Relaxed structures from a DFT study of Au on Ga's site at the As core of the 30° Shockley partial in GaAs (F-43m)

They can include metastable forms and reference structures, such as a clean host or a free molecule. Learned potentials proposed many of the starting structures, and made any amorphous part.

The defect in the dipole's cell (As288AuGa287, charge -3, net moment 1 μB), relaxed in r2SCAN:
576
Lattice="21.4436 -19.6645 0.9696 20.3312 19.6645 -0.8532 0 0 16.0337" pbc="T T T"
As 12.492 9.411 -0.369
Ga 28.726 10.232 -0.277
As 17.183 6.119 -0.198
As 24.148 6.122 -0.153
Ga 19.498 6.931 -0.157
Ga 26.453 6.94 -0.202
As 19.483 9.388 -0.165
As 26.427 9.388 -0.203
Ga 14.825 10.215 -0.24
Ga 21.799 10.204 -0.154
As 14.854 12.679 -0.207
Ga 24.208 3.67 -0.102
As 21.803 12.658 -0.114
Ga 17.185 13.488 -0.129
Ga 24.115 13.478 -0.138
As 24.137 15.929 -0.057
As 17.247 15.944 -0.04
Ga 19.579 16.777 -0.009
As 12.943 -0.505 0.099
Ga 15.154 0.368 0.055
Ga 26.858 -2.855 0.231
Ga 13.016 -2.902 0.32
As 31.642 -3.578 0.392
Ga 10.737 -6.285 0.482
Ga 31.623 -6.062 0.49
As 10.773 -3.89 0.498
As 8.397 -7.007 0.609
Ga 6.106 -2.901 0.743
Ga 33.999 -2.804 0.862
As 6.101 -0.436 0.937
Ga 3.881 0.439 1.006
As 41.203 -0.424 1.114
Ga 38.922 0.411 1.169
As 4.221 2.883 1.213
As 34.162 -0.362 1.283
Ga 6.603 3.668 1.268
As 6.643 6.137 1.372
Ga 34.489 3.75 1.51
As 34.529 6.19 1.542
Ga 8.988 6.941 1.539
As 11.416 2.777 1.629
Ga 11.328 10.257 1.607
As 32.188 2.999 1.677
As 13.678 6.116 1.698
Ga 29.907 7 1.677
As 29.894 9.434 1.703
As 9.565 -0.639 1.825
Ga 13.722 3.645 1.757
Ga 27.674 3.682 1.85
As 27.62 6.136 1.793
Ga 16.002 6.932 1.79
As 15.995 9.395 1.777
As 22.96 9.388 1.845
Ga 18.319 10.207 1.836
Ga 25.27 10.205 1.811
As 25.267 12.652 1.847
As 18.423 2.848 1.888
As 25.378 2.857 1.906
Ga 20.728 3.665 1.908
As 20.675 6.12 1.855
Ga 22.985 6.935 1.852
As 18.337 12.666 1.877
Ga 20.657 13.485 1.9
As 23.22 -0.42 2.041
As 30.042 -0.403 1.952
Ga 11.79 0.347 2.017
Ga 25.515 0.405 2.004
As 20.704 15.94 1.987
Ga 23.022 16.773 1.973
As 16.316 -0.427 2.088
Ga 18.59 0.397 2.06
As 18.727 -16.79 2.213
Ga 21.042 -15.959 2.181
As 21.045 -3.687 2.184
Ga 16.415 -2.875 2.214
Ga 23.353 -2.871 2.186
As 21.11 -13.504 2.253
Ga 16.502 -12.669 2.314
Ga 23.434 -12.687 2.263
As 16.507 -10.223 2.336
As 23.454 -10.229 2.288
Ga 18.815 -9.406 2.291
Ga 25.781 -9.415 2.332
As 18.793 -6.956 2.271
As 25.77 -6.956 2.303
Ga 21.102 -6.139 2.254
As 14.141 -3.746 2.315
As 28.051 -3.673 2.28
Ga 30.371 -2.816 2.318
Ga 14.175 -6.179 2.359
Ga 28.093 -6.13 2.373
Ga 9.574 -3.014 2.436
Ga 32.169 0.659 2.378
As 30.446 -10.244 2.478
Ga 11.884 -9.446 2.469
As 11.876 -7.018 2.495
As 32.792 -6.927 2.531
Ga 7.242 -6.195 2.631
As 7.257 -3.76 2.692
Ga 35.134 -6.147 2.756
As 35.189 -3.689 2.846
Ga 7.5 0.382 2.807
Ga 37.545 -2.889 2.944
As 2.792 -0.426 3.001
Ga 0.524 0.42 3.053
As 37.784 -0.435 3.158
Ga 35.504 0.368 3.252
As 7.8 2.815 3.27
As 35.615 2.857 3.465
Ga 10.191 3.571 3.567
As 10.161 6.069 3.569
Ga 33.381 6.994 3.568
As 12.492 9.404 3.638
Ga 31.082 3.852 3.693
As 31.051 6.265 3.685
Ga 12.49 6.921 3.678
Ga 28.74 10.233 3.729
As 14.923 2.84 3.815
As 28.839 2.866 3.842
As 17.184 6.119 3.813
Ga 26.461 6.953 3.803
As 19.488 9.391 3.842
As 26.434 9.401 3.805
Ga 14.823 10.216 3.769
As 14.845 12.682 3.804
As 21.911 2.852 3.924
Ga 17.239 3.658 3.874
Ga 24.211 3.672 3.905
As 24.157 6.126 3.854
Ga 19.502 6.933 3.851
Ga 21.804 10.21 3.854
As 21.818 12.666 3.891
Ga 17.178 13.487 3.885
Ga 24.134 13.49 3.868
As 24.182 15.945 3.942
Ga 15.085 0.387 4.046
Ga 22.064 0.4 4.041
Ga 28.911 0.386 3.977
As 17.233 15.943 3.981
Ga 19.564 16.774 4.007
As 12.789 -0.454 4.122
As 19.779 -0.421 4.062
As 26.628 -0.417 4.052
As 22.181 -16.783 4.18
Ga 17.579 -15.966 4.235
Ga 24.519 -15.958 4.192
As 17.586 -3.697 4.217
As 24.533 -3.691 4.215
Ga 19.88 -2.872 4.183
Ga 26.846 -2.861 4.248
As 17.643 -13.509 4.301
As 24.588 -13.499 4.272
Ga 19.955 -12.686 4.267
Ga 26.928 -12.694 4.333
As 19.97 -10.23 4.292
Ga 22.287 -9.413 4.289
As 22.27 -6.958 4.267
Ga 17.636 -6.144 4.28
Ga 24.588 -6.145 4.291
Ga 12.956 -2.898 4.287
As 13.053 -10.24 4.449
As 26.954 -10.226 4.35
Ga 15.357 -9.42 4.358
As 15.339 -6.981 4.35
As 29.297 -6.925 4.405
As 31.657 -3.577 4.397
Ga 29.287 -9.401 4.455
Ga 10.697 -6.159 4.488
Ga 31.628 -6.062 4.496
As 10.662 -3.708 4.5
As 8.395 -6.991 4.619
Ga 6.175 -2.896 4.742
Ga 34.038 -2.842 4.856
As 6.368 -0.434 4.855
Ga 32.252 0.654 4.862
Ga 4.068 0.41 4.952
As 41.144 -0.426 5.152
Ga 38.862 0.413 5.217
As 4.251 2.871 5.209
As 34.373 -0.429 5.281
Ga 6.617 3.658 5.275
As 6.652 6.129 5.367
Ga 34.509 3.755 5.49
Ga 8.998 6.917 5.544
As 32.226 2.978 5.641
As 34.537 6.193 5.551
Ga 11.327 10.253 5.615
As 11.395 2.793 5.668
As 13.678 6.112 5.715
Ga 29.903 7.015 5.716
As 29.893 9.448 5.725
Ga 13.722 3.64 5.788
Ga 27.666 3.69 5.828
As 27.617 6.144 5.802
Ga 16.003 6.931 5.802
As 15.997 9.394 5.784
Ga 18.322 10.207 5.844
Ga 25.272 10.207 5.821
As 30.24 -0.346 5.947
As 18.431 2.852 5.902
As 25.373 2.859 5.916
Ga 20.738 3.666 5.919
As 20.678 6.121 5.863
Ga 22.988 6.937 5.857
As 22.962 9.389 5.853
As 18.345 12.665 5.881
As 25.267 12.655 5.86
Ga 20.667 13.488 5.904
As 16.301 -0.423 6.05
Ga 18.586 0.4 6.033
Ga 25.486 0.406 6.044
As 20.724 15.943 5.985
Ga 23.047 16.782 5.969
As 23.204 -0.423 6.07
Ga 11.609 0.36 6.101
As 18.715 -16.788 6.227
Ga 21.035 -15.959 6.195
As 21.047 -3.691 6.201
Ga 16.405 -2.874 6.204
Ga 23.353 -2.873 6.2
As 21.106 -13.502 6.265
Ga 16.51 -12.673 6.322
Ga 23.429 -12.682 6.275
As 23.454 -10.223 6.298
Ga 18.819 -9.408 6.303
Ga 25.782 -9.409 6.341
As 18.796 -6.959 6.287
As 25.777 -6.948 6.311
Ga 14.166 -6.156 6.348
Ga 21.104 -6.142 6.267
As 14.118 -3.711 6.289
As 28.073 -3.651 6.284
Ga 30.399 -2.778 6.316
As 16.513 -10.23 6.351
Ga 28.103 -6.112 6.378
As 30.451 -10.261 6.479
Ga 11.882 -9.43 6.457
As 11.869 -6.997 6.46
As 32.788 -6.931 6.54
Ga 7.242 -6.189 6.649
Ga 9.546 -2.964 6.582
As 7.246 -3.756 6.731
Ga 35.128 -6.148 6.775
As 35.173 -3.687 6.88
As 2.875 -0.417 6.944
Ga 37.525 -2.879 6.964
As 9.588 -0.597 7.037
Ga 0.591 0.416 7.012
Ga 7.413 0.4 6.951
As 37.699 -0.419 7.213
Ga 35.408 0.446 7.34
As 7.773 2.837 7.298
As 35.599 2.903 7.485
Ga 10.174 3.572 7.62
As 10.157 6.071 7.587
Ga 33.374 7 7.574
As 12.493 9.406 7.646
Ga 31.083 3.735 7.678
As 31.071 6.185 7.683
Ga 12.486 6.924 7.694
Ga 28.728 10.246 7.74
As 14.935 2.841 7.833
As 28.811 2.89 7.84
As 17.189 6.127 7.824
Ga 26.456 6.946 7.814
As 26.431 9.396 7.815
Ga 14.826 10.212 7.778
As 14.855 12.676 7.809
Ga 28.998 0.446 7.912
As 21.91 2.852 7.938
Ga 17.242 3.668 7.886
Ga 24.212 3.673 7.915
As 24.151 6.126 7.864
Ga 19.506 6.937 7.861
As 19.489 9.394 7.852
Ga 21.805 10.211 7.863
As 21.814 12.667 7.902
Ga 17.187 13.487 7.887
Ga 24.128 13.492 7.879
As 26.701 -0.405 8.032
As 17.253 15.943 7.975
As 24.166 15.944 7.956
Ga 19.587 16.776 8.006
As 12.903 -0.437 8.075
As 19.738 -0.419 8.066
Ga 15.163 0.386 8.052
Ga 22.029 0.398 8.052
As 22.197 -16.786 8.178
Ga 24.535 -15.964 8.191
As 17.565 -3.69 8.221
As 24.544 -3.684 8.223
Ga 19.864 -2.87 8.188
Ga 17.581 -15.96 8.253
As 17.643 -13.505 8.315
As 24.594 -13.504 8.271
Ga 19.956 -12.684 8.279
Ga 26.934 -12.703 8.336
As 19.975 -10.229 8.303
Ga 22.291 -9.411 8.3
As 15.321 -6.971 8.347
As 22.277 -6.956 8.278
Ga 17.622 -6.14 8.286
Ga 24.595 -6.14 8.299
Ga 12.965 -2.888 8.296
Ga 26.859 -2.853 8.25
As 26.956 -10.232 8.353
Ga 15.345 -9.414 8.359
As 29.293 -6.926 8.407
As 31.642 -3.578 8.408
As 13.033 -10.219 8.457
Ga 29.286 -9.401 8.452
Ga 10.736 -6.24 8.505
Ga 31.623 -6.061 8.504
As 10.723 -3.837 8.518
As 8.402 -6.99 8.63
Ga 6.14 -2.865 8.765
Ga 33.999 -2.804 8.879
As 6.229 -0.404 8.946
Ga 3.973 0.42 8.998
As 41.219 -0.425 9.129
Ga 38.934 0.41 9.185
As 4.234 2.877 9.226
As 34.159 -0.362 9.301
Ga 6.605 3.667 9.302
As 6.647 6.138 9.383
Ga 34.489 3.751 9.527
Ga 8.989 6.949 9.547
As 34.529 6.191 9.558
Ga 11.329 10.262 9.621
As 11.406 2.787 9.689
As 32.188 2.999 9.694
As 13.681 6.121 9.724
Ga 29.908 7.007 9.693
As 29.894 9.443 9.719
Ga 13.717 3.649 9.801
As 27.621 6.14 9.81
Ga 16.004 6.936 9.813
As 15.998 9.399 9.795
Ga 25.272 10.21 9.829
As 9.531 -0.6 9.939
As 18.425 2.854 9.916
As 25.379 2.859 9.924
Ga 20.731 3.667 9.929
Ga 27.675 3.685 9.867
As 20.677 6.122 9.873
Ga 22.986 6.938 9.869
As 22.962 9.391 9.863
Ga 18.322 10.211 9.853
As 18.342 12.669 9.893
As 25.27 12.658 9.865
Ga 20.663 13.489 9.916
As 30.042 -0.403 9.97
Ga 25.515 0.406 10.023
As 20.717 15.944 10.002
Ga 23.04 16.779 9.986
As 16.291 -0.418 10.094
As 23.219 -0.419 10.06
Ga 11.748 0.342 10.082
Ga 18.572 0.4 10.06
As 18.732 -16.791 10.23
Ga 21.048 -15.962 10.198
As 21.044 -3.686 10.203
Ga 16.393 -2.868 10.219
Ga 23.352 -2.87 10.204
As 21.113 -13.506 10.271
Ga 16.503 -12.668 10.333
Ga 23.438 -12.689 10.281
As 23.456 -10.231 10.306
Ga 18.815 -9.404 10.308
Ga 25.783 -9.418 10.348
As 18.792 -6.954 10.289
As 25.771 -6.958 10.32
Ga 21.102 -6.138 10.271
As 14.109 -3.713 10.304
As 28.052 -3.674 10.297
Ga 30.372 -2.816 10.334
As 16.507 -10.222 10.354
Ga 14.161 -6.15 10.356
Ga 28.095 -6.131 10.388
Ga 32.168 0.659 10.395
As 30.447 -10.238 10.48
Ga 11.878 -9.417 10.49
As 11.861 -6.98 10.524
As 32.793 -6.924 10.544
Ga 9.563 -2.94 10.512
Ga 7.243 -6.181 10.654
As 7.261 -3.749 10.72
Ga 35.136 -6.146 10.771
As 35.191 -3.688 10.86
Ga 7.567 0.401 10.942
Ga 37.548 -2.889 10.958
As 2.844 -0.421 11.001
Ga 0.563 0.416 11.057
As 37.787 -0.435 11.17
Ga 35.506 0.368 11.265
As 7.804 2.85 11.304
As 35.617 2.857 11.48
Ga 10.189 3.634 11.63
As 10.156 6.117 11.572
Ga 33.38 6.999 11.581
Ga 31.082 3.854 11.709
As 31.051 6.267 11.701
Ga 12.489 6.942 11.701
As 12.495 9.421 11.652
Ga 28.741 10.239 11.745
As 14.912 2.839 11.845
As 17.184 6.123 11.834
Ga 26.461 6.954 11.82
As 26.434 9.403 11.822
Ga 14.826 10.226 11.787
As 14.849 12.69 11.82
As 21.91 2.852 11.944
As 28.839 2.866 11.858
Ga 17.22 3.66 11.897
Ga 24.209 3.671 11.922
As 24.156 6.126 11.871
Ga 19.5 6.934 11.869
As 19.488 9.392 11.86
Ga 21.803 10.21 11.87
As 21.817 12.666 11.909
Ga 17.181 13.491 11.9
Ga 24.132 13.491 11.887
Ga 28.911 0.385 11.994
As 17.237 15.947 11.995
As 24.179 15.946 11.965
Ga 19.568 16.776 12.019
As 19.758 -0.418 12.07
As 26.628 -0.418 12.069
Ga 15.036 0.372 12.057
Ga 22.048 0.399 12.052
As 22.19 -16.785 12.194
Ga 24.528 -15.962 12.206
As 17.569 -3.688 12.227
As 24.532 -3.692 12.232
Ga 19.866 -2.869 12.194
As 12.763 -0.414 12.16
Ga 17.581 -15.965 12.251
As 17.645 -13.508 12.318
As 24.595 -13.502 12.286
Ga 19.957 -12.686 12.283
As 19.971 -10.229 12.308
Ga 22.288 -9.413 12.305
As 22.269 -6.958 12.284
Ga 17.627 -6.135 12.292
Ga 24.589 -6.146 12.308
Ga 26.846 -2.863 12.265
Ga 12.944 -2.826 12.29
Ga 26.934 -12.696 12.35
As 26.957 -10.227 12.365
Ga 15.352 -9.403 12.369
As 15.327 -6.961 12.354
As 29.299 -6.926 12.419
As 31.659 -3.577 12.413
As 13.051 -10.234 12.459
Ga 29.29 -9.403 12.467
Ga 10.687 -6.105 12.531
Ga 31.63 -6.062 12.512
As 8.397 -6.986 12.637
As 10.649 -3.649 12.577
Ga 6.172 -2.9 12.77
Ga 34.039 -2.842 12.871
As 6.356 -0.438 12.924
Ga 32.253 0.654 12.878
Ga 4.065 0.412 12.995
As 41.155 -0.423 13.152
Ga 38.87 0.413 13.224
As 4.249 2.874 13.229
As 34.375 -0.428 13.295
Ga 6.614 3.666 13.301
As 6.654 6.137 13.39
Ga 34.51 3.755 13.503
As 11.351 2.798 13.641
As 34.537 6.193 13.562
Ga 8.999 6.934 13.562
Ga 11.328 10.26 13.633
As 32.226 2.979 13.657
As 13.681 6.128 13.728
Ga 29.903 7.013 13.732
As 29.893 9.445 13.74
Ga 13.642 3.648 13.785
Ga 27.665 3.688 13.845
As 27.616 6.142 13.818
Ga 15.998 6.944 13.819
As 16.001 9.406 13.801
Ga 25.263 10.195 13.838
As 18.423 2.849 13.918
As 25.371 2.857 13.932
Ga 20.728 3.662 13.936
As 20.673 6.117 13.88
Ga 22.982 6.93 13.874
As 22.954 9.381 13.87
Ga 18.323 10.213 13.86
As 25.252 12.638 13.879
As 18.345 12.669 13.898
Ga 20.664 13.489 13.921
As 30.24 -0.346 13.963
As 20.716 15.944 14.003
Ga 23.035 16.781 13.986
As 16.285 -0.42 14.066
As 23.194 -0.423 14.082
Ga 18.566 0.395 14.051
Ga 25.479 0.404 14.058
As 18.717 -16.788 14.242
Ga 21.038 -15.96 14.208
As 21.038 -3.688 14.213
Ga 16.391 -2.867 14.22
Ga 23.346 -2.874 14.214
Au 11.528 0.347 14.208
As 21.108 -13.503 14.28
Ga 16.508 -12.666 14.336
Ga 23.433 -12.683 14.289
As 23.456 -10.224 14.313
Ga 18.816 -9.403 14.317
As 18.79 -6.954 14.299
As 25.778 -6.948 14.327
Ga 21.099 -6.139 14.281
As 14.105 -3.699 14.293
As 28.074 -3.654 14.301
Ga 30.4 -2.779 14.333
As 16.509 -10.22 14.362
Ga 25.785 -9.41 14.358
Ga 14.163 -6.138 14.36
Ga 28.105 -6.116 14.395
As 30.45 -10.248 14.498
Ga 11.882 -9.435 14.468
As 11.873 -7.005 14.469
As 32.789 -6.925 14.558
Ga 7.224 -6.215 14.664
Ga 9.508 -2.959 14.698
Ga 35.13 -6.145 14.791
As 7.221 -3.791 14.757
As 35.174 -3.685 14.897
Ga 37.526 -2.877 14.979
As 2.845 -0.417 14.967
Ga 0.569 0.418 15.029
Ga 7.333 0.374 15.046
As 37.702 -0.417 15.222
As 9.494 -0.605 15.338
As 7.761 2.821 15.316
Ga 35.41 0.447 15.353
As 35.599 2.904 15.5
Ga 10.172 3.588 15.567
As 10.146 6.09 15.611
Ga 33.376 6.993 15.587
Ga 31.083 3.733 15.694
As 31.071 6.183 15.699
Ga 12.478 6.93 15.699
As 14.908 2.824 15.821
Ga 28.996 0.444 15.927
As 28.811 2.888 15.856
Ga 17.213 3.656 15.893
As 26.698 -0.407 16.045
As 21.907 2.849 15.952
As 19.733 -0.419 16.084
Ga 22.024 0.395 16.069
As 22.191 -16.785 16.197
Ga 24.527 -15.961 16.206
As 17.562 -3.69 16.235
As 24.541 -3.684 16.237
Ga 19.86 -2.869 16.204
Ga 17.58 -15.959 16.267
As 17.642 -13.502 16.328
As 24.594 -13.501 16.289
Ga 19.956 -12.683 16.293
As 19.973 -10.228 16.317
Ga 22.29 -9.41 16.314
As 22.274 -6.955 16.292
Ga 17.621 -6.138 16.303
Ga 24.594 -6.14 16.315
Ga 26.935 -12.699 16.354
As 26.956 -10.23 16.374
Ga 15.344 -9.41 16.375
As 15.319 -6.966 16.361
As 29.294 -6.927 16.429
As 13.036 -10.229 16.467
Ga 29.288 -9.404 16.476
